First-principles data

We ran DFT-r2SCAN on Mn2Rh (#139) and found that its density is 8.36 g/cm³, its energy above competing phases is -41 meV/atom, its cohesive energy is 4.37 eV/atom and its states at Fermi level is 0.20 per eV per atom.
When the (110) facet of double perovskite cesium sodium yttrium fluoride is calculated with r2SCAN+rVV10, the surface energy is 0.5 J/m².